At the rev-vdW-DF2 level, Sc₂BiSbTe₆ (Pm, monoclinic) shows a ΔHf of -0.69 eV per atom.
According to DFT (LDA), marcasite-type nickel diselenide (Pnnm, orthorhombic) has a density of states N(E) averaged over approximately EF ± 0.4 eV of 0.642 states/eV per atom.